DFT results

formula  space group  case  method  remark  result
the Σ3 (112)[1-10] symmetric tilt grain boundary in fcc Ag  -  -  r2SCAN  not checked against measurements; a lower structure may exist; the work of separation may be too high; may depend on the cell's size  separation work 1.72 J m-2
monoclinic HfO2  P21/c  vacancy of O, charge -1, spin 1/2, on the O site with 4 Hf at a mean 2.20 Å, about C1 symmetry, nucleus: Hf with 6 O at 2.02 to 2.29 Å, 3.27 Å from the atom with the most spin  HSE06  hardly checked against measurements for such a metal; the orbital term is left out, and may be large; the isotropic part lacks core polarization  A_iso(¹⁷⁷Hf) -4.31 MHz; dipolar ¹⁷⁷Hf hyperfine coupling constant T (A∥ = a_iso + 2T) 3.47 MHz